First-principles data

Within DFT-LDA, orthorhombic Ti4NbN5 in Immm (remark: doubtful: it includes the strain energy of another functional's geometry) is found to have an energy of formation of -2.0 eV/atom. tetragonal HfZr3O8 in I-42m (-0.8% biaxial strain in the (110) plane) was studied in GGA-PBE, where its strain normal to the (110) plane equals 0.616 %.